Simulation summary

formula & space group & case & method & remark & WF [eV] \\
\hline
TiNbRu$_2$ & Fm$\bar{3}$m, No. 225 & (110) surface, 4.4 Å thick & DFT (LDA) & - & 4.27 \\
antimony telluride & - & Bi-for-Te substitution (Bi$_\text{Te}$) (6-fold site) in a sheet, -0.5% in-plane biaxial strain, 8.33% Bi doping & DFT (LDA) & - & 4.93 \\
tungsten & - & slab cut parallel to the (111) plane, roughly 7 Å in thickness, outermost W sites occupied by Fe & DFT-PBE & - & 4.39 \\
Sr2N & R-3m & (11-20) surface, 9.5 Å film & DFT (LDA) & - & 2.43 \\
TaMoS4 & Pm & sheet, 1 layer & PBE+D3(BJ) & - & 5.89 \\
antimony & - & slab cut parallel to the (10$\bar{1}$1) plane, roughly 11 Å in thickness, outermost Sb sites occupied by Ge & DFT-PBE & - & 4.39 \\
HfTiSe$_2$Te$_2$ & Pm, No. 6 & two-dimensional crystal, 2-layer slab & rev-vdW-DF2 & doubtful & 5.14 \\
Cu2Al3 & - & (010) film, about 9 Å thick ({331} on the underlying cubic axes) & DFT (r2SCAN) & - & 4.22 \\
Li$_2$GaPTe & P4/mmm, No. 123 & (110) surface, 5.1 Å thick & DFT (r2SCAN) & - & 5.17 \\
NiAl$_5$ & P2/m, No. 10 & (001) surface, 19.7 Å thick & DFT-PBEsol & doubtful: the cells may differ in a second way, such as a distortion that only some of them made, so their differences needn't come from the stated change & 4.14 \\
rock-salt YSb & Fm-3m & (001) surface, 15.3 Å film & revPBE & - & 3.76 \\
RuIr2 & P-3m1 & (0001) surface, 20.1 Å film & DFT-PBE & - & 5.27 \\
B1 cadmium selenide & - & (001) surface, 17.2 Å thick & DFT-PBE & - & 5.09 \\
NiAs-type CrSb & P63/mmc & (10-10) surface, 10.1 Å film & AM05 & - & 4.64 \\
W$_2$MoSi$_6$ & C222, No. 21 & (001) surface, 6.6 Å thick & DFT (r2SCAN) & - & 4.21 \\
Cu2Sb-type manganese aluminum germanide & - & (100) surface, 9.6 Å thick & DFT (r2SCAN) & - & 4.65 \\